Computed values

DFT (LDA) predicts that HfTe$_2$Se (P2$_1$/m, #11) (remark: doubtful: it includes the strain energy of another functional's geometry) has a formation energy of -0.79 eV per atom.